* MgSc4CdAl2 (R-3m), -3% biaxial strain in the (10-10) plane: LDA lattice parameter a 4.835 Å, lattice parameter c 22.78 Å, calculated density 4.116 g/cc, mean nearest-neighbour (NN) spacing 2.836 Å, shortest bond length from Cd to its first coordination sphere 2.833 Å, largest Cd–ligand distance in the first coordination shell 2.929 Å
* Pb3HfTi2S9 (No. 65): r2SCAN lattice parameter a 6.858 Å, b-axis lattice constant 21.00 Å, lattice parameter c 4.811 Å, calculated density 5.678 g/cc, mean nearest-neighbour (NN) spacing 2.488 Å